Calculated properties

With r2SCAN, we obtain for intermetallic La2Zn2Al3 (C2/m) an electrons per atom (filled shells, Al 3p) of 2.5 and a band centre from the Fermi level (filled shells, Al 3p) of -2.54 eV.
Calculations on intermetallic CrZnAl2 (P4/mmm) with r2SCAN yield an electrons per atom (filled shells, Cr 3d) of 5.3, a band centre from the Fermi level (filled shells, Cr 3d) of -1.92 eV, an electrons per atom (filled shells, Zn 3d) of 9.9, a band centre from the Fermi level (filled shells, Zn 3d) of -7.84 eV, an electrons per atom (filled shells, Al 3p) of 2.6 and a band centre from the Fermi level (filled shells, Al 3p) of -3.99 eV.
Calculations on intermetallic YbPd5Al2 (I4/mmm) with r2SCAN yield an electrons per atom (filled shells, Al 3p) of 2.1 and a band centre from the Fermi level (filled shells, Al 3p) of -4.19 eV.
With r2SCAN, we obtain for Pd5ZnAs (P4/mmm) an electrons per atom (filled shells, Pd 4d) of 9.3, a band centre from the Fermi level (filled shells, Pd 4d) of -2.67 eV, an electrons per atom (filled shells, Zn 3d) of 10, a band centre from the Fermi level (filled shells, Zn 3d) of -6.76 eV, an electrons per atom (filled shells, As 4s) of 1.6 and a band centre from the Fermi level (filled shells, As 4s) of -12.11 eV.
With r2SCAN, we obtain for intermetallic ZrPt5Ga (P4/mmm) an electrons per atom (filled shells, Ga 4p) of 2.4 and a band centre from the Fermi level (filled shells, Ga 4p) of -3.90 eV.
Calculations on Ba14SrPd (Amm2) with r2SCAN yield an electrons per atom (filled shells, Ba 5p) of 6.0, a band centre from the Fermi level (filled shells, Ba 5p) of -14.75 eV, an electrons per atom (filled shells, Pd 4d) of 9.7 and a band centre from the Fermi level (filled shells, Pd 4d) of -2.60 eV.
With r2SCAN, we obtain for scandium molybdenum indium carbide (Sc2MoInC) (P4/mmm) an electrons per atom (filled shells, In 5p) of 2.6, a band centre from the Fermi level (filled shells, In 5p) of -2.02 eV, an electrons per atom (filled shells, C 2p) of 3.3 and a band centre from the Fermi level (filled shells, C 2p) of -3.35 eV.
With r2SCAN, we obtain for intermetallic Ni11In5 (P2/m) an electrons per atom (filled shells, Ni 3d) of 8.9, a band centre from the Fermi level (filled shells, Ni 3d) of -1.64 eV, an electrons per atom (filled shells, In 5s) of 1.2, a band centre from the Fermi level (filled shells, In 5s) of -6.59 eV, an electrons per atom (filled shells, In 5p) of 2.4 and a band centre from the Fermi level (filled shells, In 5p) of -4.04 eV.
Calculations on intermetallic ZrCuInGa (Pmmm) with r2SCAN yield an electrons per atom (filled shells, In 5p) of 2.2, a band centre from the Fermi level (filled shells, In 5p) of -3.48 eV, an electrons per atom (filled shells, Ga 4s) of 1.1, a band centre from the Fermi level (filled shells, Ga 4s) of -6.49 eV, an electrons per atom (filled shells, Ga 4p) of 2.3 and a band centre from the Fermi level (filled shells, Ga 4p) of -3.04 eV.
With r2SCAN, we obtain for K3Nb3O6(BO3)2 (P31m) an electrons per atom (filled shells, O 2p) of 4.9 and a band centre from the valence band top (filled shells, O 2p) of -2.34 eV.
Calculations on Bi2Ge3O9 (P63/m) with r2SCAN yield an electrons per atom (filled shells, Bi 6s) of 1.7, a band centre from the valence band top (filled shells, Bi 6s) of -7.82 eV, an electrons per atom (filled shells, Bi 6p) of 1.3, a band centre from the valence band top (filled shells, Bi 6p) of -3.47 eV, an electrons per atom (filled shells, Ge 4s) of 0.5 and a band centre from the valence band top (filled shells, Ge 4s) of -7.56 eV.
Calculations on zirconium rhenium phosphide (Zr9Re4P) (P63/mmc) with r2SCAN yield an electrons per atom (filled shells, Zr 4d) of 3.0, a band centre from the Fermi level (filled shells, Zr 4d) of -1.87 eV, an electrons per atom (filled shells, Re 5d) of 5.9, a band centre from the Fermi level (filled shells, Re 5d) of -2.72 eV, an electrons per atom (filled shells, P 3p) of 3.8 and a band centre from the Fermi level (filled shells, P 3p) of -4.25 eV.
Calculations on KScSn2Cl8 (P-1) with r2SCAN+rVV10 yield an electrons per atom (filled shells, Cl 3p) of 5.5 and a band centre from the valence band top (filled shells, Cl 3p) of -2.16 eV.
With r2SCAN, we obtain for scandium zinc germanide (ScZnGe) (Pnma) an electrons per atom (filled shells, Ge 4p) of 3.7 and a band centre from the Fermi level (filled shells, Ge 4p) of -3.38 eV.
With r2SCAN, we obtain for Y2Sc4C3S3 (C2/c) an electrons per atom (filled shells, Y 4d) of 1.9, an electrons per atom (filled shells, Sc 3d) of 1.6, an electrons per atom (filled shells, C 2p) of 3.5, a band centre from the valence band top (filled shells, C 2p) of -1.39 eV, an electrons per atom (filled shells, S 3p) of 4.8 and a band centre from the valence band top (filled shells, S 3p) of -3.56 eV.
With r2SCAN+U, we obtain for lanthanum cobalt manganese oxide (La2CoMnO6) (R-3) an electrons per atom (filled shells, La 5d) of 1.1, a band centre from the valence band top (filled shells, La 5d) of -3.39 eV, an electrons per atom (filled shells, La 4f) of 0.2, a band centre from the valence band top (filled shells, La 4f) of -2.50 eV, an electrons per atom (filled shells, Co 3d) of 7.1 and a band centre from the valence band top (filled shells, Co 3d) of -2.79 eV.
Calculations on gold gallium telluride (AuGa4Te7) (Pmn21) with r2SCAN+rVV10 yield an electrons per atom (filled shells, Au 5d) of 9.7, a band centre from the Fermi level (filled shells, Au 5d) of -3.70 eV, an electrons per atom (filled shells, Ga 4s) of 1.2, a band centre from the Fermi level (filled shells, Ga 4s) of -7.11 eV, an electrons per atom (filled shells, Ga 4p) of 1.9 and an electrons per atom (filled shells, Te 5s) of 1.7.
With r2SCAN, we obtain for zirconium zinc carbide (Zr3Zn3C) (Fd-3m) an electrons per atom (filled shells, Zr 4d) of 3.2, a band centre from the Fermi level (filled shells, Zr 4d) of -2.15 eV, an electrons per atom (filled shells, Zn 3d) of 9.9, a band centre from the Fermi level (filled shells, Zn 3d) of -7.32 eV, an electrons per atom (filled shells, C 2p) of 3.3 and a band centre from the Fermi level (filled shells, C 2p) of -3.24 eV.
Calculations on intermetallic La2ZnGa3 (Fmmm) with r2SCAN yield an electrons per atom (filled shells, La 5d) of 2.1, a band centre from the Fermi level (filled shells, La 5d) of -1.66 eV, an electrons per atom (filled shells, La 4f) of 0.1, a band centre from the Fermi level (filled shells, La 4f) of -1.26 eV, an electrons per atom (filled shells, Zn 3d) of 9.9 and a band centre from the Fermi level (filled shells, Zn 3d) of -7.20 eV.
Calculations on intermetallic CoNi2Cu (Pmmm) with r2SCAN yield an electrons per atom (filled shells, Co 3d) of 7.7, a band centre from the Fermi level (filled shells, Co 3d) of -3.07 eV, an electrons per atom (filled shells, Ni 3d) of 8.8, a band centre from the Fermi level (filled shells, Ni 3d) of -2.17 eV, an electrons per atom (filled shells, Cu 3d) of 9.7 and a band centre from the Fermi level (filled shells, Cu 3d) of -3.18 eV.
Calculations on GeSi2As4 (I-42m) with r2SCAN yield an electrons per atom (filled shells, As 4p) of 3.5 and a band centre from the valence band top (filled shells, As 4p) of -3.60 eV.
With r2SCAN, we obtain for intermetallic ZrTiPdCu (P4mm) an electrons per atom (filled shells, Cu 3d) of 9.7 and a band centre from the Fermi level (filled shells, Cu 3d) of -3.15 eV.
Calculations on hafnium palladium silicide (HfPd2Si2) (I4/mmm) with r2SCAN yield an electrons per atom (filled shells, Hf 5d) of 3.0, a band centre from the Fermi level (filled shells, Hf 5d) of -2.70 eV, an electrons per atom (filled shells, Pd 4d) of 9.3, a band centre from the Fermi level (filled shells, Pd 4d) of -4.28 eV, an electrons per atom (filled shells, Si 3p) of 3.0 and a band centre from the Fermi level (filled shells, Si 3p) of -4.42 eV.
Calculations on intermetallic Hf6CuBi2 (P-62m) with r2SCAN yield an electrons per atom (filled shells, Bi 6p) of 3.6 and a band centre from the Fermi level (filled shells, Bi 6p) of -3.85 eV.